- Ti4Al2ON (space group No. 164): r2SCAN ρ_calc 4.42 g/cm^3, decomposition energy ΔEd (compound minus competing phases) 38 meV per atom, cohesive energy Ec 5.63 eV per atom, density of states at the Fermi level 0.61 per eV per atom
- CaGa (space group No. 63): optB86b-vdW ρ_calc 3.62 g/cm^3, decomposition energy ΔEd (compound minus competing phases) -19 meV per atom, density of states at the Fermi level 0.47 per eV per atom
- SbTe2Se6 (space group No. 12): r²SCAN+rVV10 ρ_calc 5.74 g/cm^3, decomposition energy ΔEd (compound minus competing phases) 35 meV per atom, cohesive energy Ec 2.72 eV per atom, density of states at the Fermi level 0.29 per eV per atom
- Ba4HfAs4 (space group P42/nmc): r²SCAN+rVV10 ρ_calc 5.42 g/cm^3, decomposition energy ΔEd (compound minus competing phases) 21 meV per atom, cohesive energy Ec 4.44 eV per atom
- CaI2 (space group P-3m1): rev-vdW-DF2 ρ_calc 4.08 g/cm^3, decomposition energy ΔEd (compound minus competing phases) -652 meV per atom; vs observed: density 3956 kg/m³ (298 K)
- In7Pb2 (space group No. 162): r2SCAN ρ_calc 8.16 g/cm^3, decomposition energy ΔEd (compound minus competing phases) 10 meV per atom, cohesive energy Ec 2.48 eV per atom, density of states at the Fermi level 0.46 per eV per atom
- Sr3Sc2O6 (space group No. 139): r2SCAN ρ_calc 4.51 g/cm^3, decomposition energy ΔEd (compound minus competing phases) 35 meV per atom, cohesive energy Ec 6.14 eV per atom
- BaAl2Sb2O7 (space group No. 155): r2SCAN ρ_calc 4.39 g/cm^3, decomposition energy ΔEd (compound minus competing phases) 2 meV per atom, cohesive energy Ec 5.40 eV per atom
- La3Pd2Al9 (space group Immm): r2SCAN ρ_calc 5.07 g/cm^3, decomposition energy ΔEd (compound minus competing phases) 45 meV per atom, cohesive energy Ec 4.37 eV per atom, density of states at the Fermi level 0.33 per eV per atom
- Sc2TiN3 (space group No. 139): r2SCAN ρ_calc 4.67 g/cm^3, decomposition energy ΔEd (compound minus competing phases) 23 meV per atom, cohesive energy Ec 6.59 eV per atom, density of states at the Fermi level 0.23 per eV per atom
- Ba4OF6 (space group P42/nmc): r2SCAN ρ_calc 4.76 g/cm^3, decomposition energy ΔEd (compound minus competing phases) 25 meV per atom, cohesive energy Ec 5.38 eV per atom
- alpha-zinc pyrovanadate: r2SCAN ρ_calc 3.95 g/cm^3, decomposition energy ΔEd (compound minus competing phases) -20 meV per atom, cohesive energy Ec 5.17 eV per atom
- Pt8Zn (space group No. 139): r2SCAN ρ_calc 19.93 g/cm^3, decomposition energy ΔEd (compound minus competing phases) 10 meV per atom, cohesive energy Ec 5.39 eV per atom, density of states at the Fermi level 0.86 per eV per atom
- Nb5Si3 (space group P63/mcm): r2SCAN ρ_calc 7.02 g/cm^3, decomposition energy ΔEd (compound minus competing phases) 107 meV per atom, cohesive energy Ec 6.40 eV per atom, density of states at the Fermi level 0.51 per eV per atom; vs observed: density 7.05 g/cm³ (hexagonal, stabilized by carbon, nitrogen and boron)
- Sr5Ta4O15 (space group P-3m1): r2SCAN ρ_calc 7.27 g/cm^3, decomposition energy ΔEd (compound minus competing phases) 14 meV per atom, cohesive energy Ec 6.79 eV per atom
- chalcopyrite CuBSe2 (space group I-42d): r2SCAN ρ_calc 5.71 g/cm^3, decomposition energy ΔEd (compound minus competing phases) 42 meV per atom, cohesive energy Ec 3.97 eV per atom